Calculated properties

crystal; functional; distance to the nearest Ni atom (at the easiest hop's saddle) [Å]; height above the clean surface's outermost atom (at the easiest hop's saddle) [Å]; Bader charge (at the easiest hop's saddle) [e]; magnitude of its Hirshfeld spin moment (at the easiest hop's saddle) [μB]
single P adatom on the Ni(100) surface; RPBE; 2.09; 1.64; -0.12; 0.01